DFT results

PBEsol predicts that InHCl (#139) (pressurized to 6 GPa) has a theoretical band gap Eg of 1.6 eV.
WC gives ScInSe2 (Amm2) a theoretical band gap Eg of 0.0 eV.
r²SCAN gives Ba2SSe (#166) (ε_[0001] = -2.4%, uniaxial) a theoretical band gap Eg of 2.4 eV.
N12-SX predicts that KNa2Au3SbAs (#160) has a theoretical band gap Eg of 0.4 eV.
HSE12 gives VZr3Ti2N6 (P-3m1) (on the lattice of HfZr3Ti2N6) a theoretical band gap Eg of 0.0 eV.
SCAN gives TiW2NbSi4 (#25) a theoretical band gap Eg of 0.0 eV.
HSE06 gives AgScAu2Si2 (#38) a theoretical band gap Eg of 0.0 eV.
HSE06 gives InGaAlP3 (#20) (using the InGaAlAs3 cell parameters) a theoretical band gap Eg of 1.8 eV.